Computed values

Ag1 Mg1 [Pm-3m, #221], (110) slab, t<sub>film</sub> = 4.6 Å | revPBE | work function Φ: 3.46 eV
NiCuAl [I4mm], (110) surface, 6.2 Å film | r2SCAN | work function Φ: 4.81 eV
Ta1 W1 [Cmmm, #65], (100) slab, t<sub>film</sub> = 8.1 Å | PBEsol | work function Φ: 3.34 eV
Ge1 Si1 Ti2 [Pmn2<sub>1</sub>, #31], (100) slab, t<sub>film</sub> = 5.5 Å | BLYP | work function Φ: 3.58 eV
Ni1 Si4 Ti1 [R-3m, #166], (11-20) slab, t<sub>film</sub> = 7.3 Å | PBE | work function Φ: 4.52 eV
Al4 N5 Y1 [C2/m, #12], (100) slab, t<sub>film</sub> = 17.4 Å | LDA | work function Φ: 5.32 eV
SrCd, (110) film, about 11 Å thick | optB88-vdW | work function Φ: 3.10 eV
LuH2, (111) film, about 14 Å thick | r²SCAN+D3(BJ) | work function Φ: 2.86 eV
NbS [P-6m2], (11-20) surface, 8.2 Å film | WC | work function Φ: 4.08 eV
Li4MgHg2Ge [R3m], (11-20) surface, 6.8 Å film | vdW-DF | work function Φ: 3.39 eV
Mn2 Se1 Te1 [P4mm, #99], 2D sheet, number of layers: 2 | rev-vdW-DF2 (remark: doubtful) | work function Φ: 4.25 eV
C2 Hf1 Ti1 [P4/mmm, #123], (110) slab, t<sub>film</sub> = 6.7 Å | PW91 | work function Φ: 4.08 eV